First-principles data

Within rev-vdW-DF2, InS [P-6m2] is found to have a density of 4.58 g cm⁻³ and a formation energy ΔE$_{cp}$ relative to the most competing phases of 15 meV atom⁻¹. Experimentally, InS (Pnnm) has a density of 5.18 g/cm³.

Within DFT-r2SCAN, LuMgAlO4 [Pnma] is found to have a G of 113 GPa and a modulus of elasticity in tension of 283 GPa.

Zn4PS2Cl [I-4] was studied in DFT-HSE06, where its volume equals 21 Å³/atom.

orthorhombic Zr$_3$ZnC [Cmcm] was studied in DFT-r2SCAN, where its net spin moment equals 0.0 μ_B/atom.

Within DFT-r2SCAN, monoclinic MgAlSiN$_3$ [Cc] is found to have a computed E$_{gap}$ of 4.8 eV.

Within DFT-r2SCAN, the H$_\text{i}$ defect in cubic Ni$_2$AlSi$_3$ [Pn$\bar{3}$m] is found to have a volume change on inserting one H atom of 2.8 Å3 and a total magnetic moment of the cell with one extra H atom relative to the pristine cell of 0.00 Bohr magnetons.

Within DFT-r2SCAN, hexagonal KLi$_5$Nb$_6$O$_{12}$ [P6$_3$/mmc] is found to have a G of 107 GPa and a modulus of elasticity in tension of 264 GPa.

trigonal Ni$_3$Ir$_2$Zn$_4$GeSb [P3m1] was studied in DFT-r2SCAN, where its E$_f$ equals -0.2 eV atom⁻¹.

Within DFT-r2SCAN, tetragonal Sc$_2$Pt$_2$SnSb [P$\bar{4}$m2] (slab: large) (remark: −1.83 eV on another face) is found to have an O adsorption energy (r2SCAN) of -1.52 eV.

Within DFT-r2SCAN, the (1$\bar{2}$0) facet of triclinic RbAgIn$_2$Zr$_2$F$_{16}$ [P$\bar{1}$] is found to have an E$_{surf}$ of 0.4 J/m².

Within DFT-r2SCAN, the (100) facet of cubic antiperovskite Ni$_3$ZnN is found to have a r2SCAN-calculated energy of nondissociative adsorption of CO$_2$ of -0.66 eV.

The (101) facet of orthorhombic PaCo [Cmcm] (NM calculation) was studied in r2SCAN+rVV10, where its E$_{surf}$ equals 1.7 J/m².